Calculated properties

Compound & Space group & System & Method & Remark & Result \\
\hline
Cl dopant at the O site of amorphous Ga-Zn-O with cation ratio Ga:Zn = 5:1 & - & charge +1, as a chloride ion, with Cl bonded to Ga at 2.26 Å, Ga at 2.31 Å & DFT-r2SCAN & a learned potential made the glass & wavenumber of the highest harmonic normal mode of the defect in a frozen host 342 1/cm; Bader charge of that Cl -0.63 e \\
molybdenite (MoS2) & P6_3/mmc & Sc_Mo, dopant-favourable growth limit, (Δμ_Sc, Δμ_Mo) = (-5.54, -2.97) eV with respect to the elements & r2SCAN+rVV10 with HSE06 band edges & not checked against measurements & defect formation energy at the valence band maximum (q = 0) 2.76 eV; defect formation energy at the valence band maximum (q = -1) 2.94 eV; defect formation energy at the valence band maximum (q = -2) 3.88 eV; formation energy with the Fermi level at midgap 2.20 eV \\
bilayer of α-In2Se3 (fourfold side down) on α-In2Se3 (fourfold side up) in AcBbA AbBcA stacking & - & under a normal load of 1 GPa, stacking sequence read from the bottom, uppercase = anion & DFT (LDA) & not checked against measurements; a layer's own planes slip at some shifts, so it may keep its form only by symmetry & energy (enthalpy) relative to AcBbA BcCaB stacking 155.34 meV per unit cell; interlayer distance between facing atomic planes 3.540 Å \\
silyl-transfer reaction BCl3 + Si2Cl6 → BCl2SiCl3 + SiCl4 in the gas phase & - & - & transition-state theory with Eckart tunneling on r2SCAN-D4//ωB97X-D3(BJ) & not checked against measurements & log₁₀ of the second-order rate constant (cm³ molecule⁻¹ s⁻¹) in the infinite-pressure limit at 100 °C -49.2; log₁₀ of the second-order rate constant (cm³ molecule⁻¹ s⁻¹) in the infinite-pressure limit at 200 °C -42.0; log₁₀ of the second-order rate constant (cm³ molecule⁻¹ s⁻¹) in the infinite-pressure limit at 300 °C -37.3; log₁₀ of the second-order rate constant (cm³ molecule⁻¹ s⁻¹) in the infinite-pressure limit at 400 °C -33.9 \\